[HSE] SbOF3 [P-1], F vacancy, site 2i at 0.4 0.13 0.27: (0/1+) CTL above the VBM = 3.00 eV, (0/1+) CTL below the CBM = 1.90 eV, (1-/0) CTL above the VBM = 3.12 eV, (1-/0) CTL below the CBM = 1.78 eV
[r²SCAN] wurtzite-stannite Cu2CdSiSe4: volume = 22.4 Å³ per atom
[r2SCAN+rVV10 with HSE06 band edges] Sr2AlGeP [P2_1/m], P monovacancy, defect formation energy minimized over growth conditions (remark: further charges may be stable): energy of formation for net charge +2 with the electron chemical potential at the VBM = 0.33 eV, energy of formation for net charge +1 with the electron chemical potential at the VBM = 0.06 eV, energy of formation for net charge 0 with the electron chemical potential at the VBM = 0.73 eV
[r²SCAN] B4 zinc(II) oxide, In-vacancy pair (In(Zn)–V(Zn)): binding energy of the complex (positive if bound) for In(Zn)^{•} + V(Zn)^{×} → (In(Zn)-V(Zn))^{•} = 0.39 eV, binding energy of the complex (positive if bound) for In(Zn)^{•} + V(Zn)′ → (In(Zn)-V(Zn))^{×} = 0.76 eV, binding energy of the complex (positive if bound) for In(Zn)^{•} + V(Zn)′′ → (In(Zn)-V(Zn))′ = 1.07 eV
[HSE] α-Al2O3 [R-3c], Ge on Al's site next to N on O's site (remark: Ge_Al–N_O(+4) may not be converged; shallow levels aren't counted): upper limit of the stable charge-state range = 4 e
[r2SCAN with HSE06 band edges] AuAsO4 [C2/c], Cl on O's site, site 8f at 0.02 0.23 0.07 (remark: further charges may be stable): (0/1+) CTL above the VBM = 2.23 eV, (0/1+) CTL below the CBM = 1.48 eV, (1-/0) CTL above the VBM = 3.25 eV, (1-/0) CTL below the CBM = 0.47 eV
[RPA+ on r2SCAN's orbitals] AlAs, Zn migration by the interstitial mechanism, zinc-blende, charge 0: 3D migration barrier = 1.04 eV
[r²SCAN] ordered Sc2ZnIn0.5Ga0.5 (10-11) surface [R-3m], terminated by In over Sc: electron work function = 3.91 eV
[r²SCAN] boron subarsenide (0001) surface [R-3m], terminated by 3 B over As: γ_surf = 2.69 J m⁻²
[r²SCAN] LaRu2As2 [I4/mmm]: Ru–As nearest-neighbor distance = 2.42 Å, La–As nearest-neighbor distance = 3.32 Å
[r2SCAN on a learned potential's paths] CaAuAl [Pnma], Al migration by the interstitial mechanism, path: the easiest: migration energy = 0.77 eV
[r²SCAN] HoWB4 (211) surface [Pbam], terminated by HoWB4 over HoWB4 (remark: 4f levels left out): mean tensile surface stress (τ_11 + τ_22)/2 = 2.2 N/m